r²SCAN run on BaCaOS [Cmcm] finished: electron band mass = 0.68 m_e
GLLB-SC run on Sr2SnS4 [Ama2], uniaxial [100] strain of +1% finished: electron band mass = 0.59 m_e
PBE+D3 run on Li2GaAlO4 [C2/m] finished: electron band mass = 0.47 m_e
GGA-PBEsol run on MgZn2O3 [R3], at a pressure of 15 GPa finished: electron band mass = 0.24 m_e
DFT-LDA run on MoSeTe [R3m] finished: electron band mass = 0.48 m_e
GGA-PBEsol run on Rb2Se3 [Cmc21], -1.5% uniaxial strain along [010] finished: electron band mass = 0.49 m_e
r²SCAN run on ScInN2 [Amm2] finished: electron band mass = 0.40 m_e
r²SCAN run on KBiO2 [R-3m] finished: electron band mass = 0.37 m_e
DFT-LDA run on Zr2S3Se [P3m1] finished: electron band mass = 0.69 m_e
TASK run on Ga3AlO6 [Cm] finished: electron band mass = 0.33 m_e
GGA-PBE run on Zn5Se2Te3 [R3m], -2% isotropic strain within the (10-10) plane finished: electron band mass = 0.09 m_e
rSCAN run on ScInAl2N4 [P3m1], -2.25% isotropic strain within the (11-20) plane finished: electron band mass = 0.32 m_e
PBE+D3(BJ) run on Rb2CaSnIBr5 [Pmmm] finished: electron band mass = 0.20 m_e
GGA-PBE run on Sn2ZrTiO6 [Pmm2] (remark: doubtful) finished: electron band mass = 0.34 m_e
GGA-PBEsol run on Na2SrSiS4 [P-421m] finished: electron band mass = 0.34 m_e
GGA-PBE run on ZnSnO3 [C2/m], [100]–[010] shear strain: +0.75% finished: electron band mass = 0.16 m_e